1. Ga4AlSb5 [Imm2]: DFT (PBEsol) lowest ω_opt(Γ) (< 0 if imaginary) 45.95 cm⁻¹
2. trigonal PbPtSbO6 [P312]: MACE-MPA-0 (machine-learned potential) lowest ω_opt(Γ) (< 0 if imaginary) 68.65 cm⁻¹
3. tetragonal SnZnCuAgTe4 [I-4]: r2SCAN meta-GGA lowest ω_opt(Γ) (< 0 if imaginary) 40.74 cm⁻¹
4. trigonal Ag2LaSrSi2 [P-3m1]: r2SCAN meta-GGA lowest ω_opt(Γ) (< 0 if imaginary) 79.23 cm⁻¹
5. rhombohedral ZnLuPO [R-3m], -2.4% strain along the [1-100] axis, no transverse cell relaxation: DFT (PBEsol) lowest ω_opt(Γ) (< 0 if imaginary) 81.90 cm⁻¹
6. monoclinic Pt5Ta [C2/m]: DFT (PBEsol) lowest ω_opt(Γ) (< 0 if imaginary) 103.2 cm⁻¹
7. rhombohedral Ga2PSb [R3m], +1.2% biaxial strain parallel to (0001): MACE-MPA-0 (machine-learned potential) lowest ω_opt(Γ) (< 0 if imaginary) 38.66 cm⁻¹
8. tetragonal AlMn2Si [P4/mmm]: HSE06 hybrid DFT (remark: doubtful: the cells may be in different spin or electronic states, so their differences needn't come from the stated change) lowest ω_opt(Γ) (< 0 if imaginary) 215.2 cm⁻¹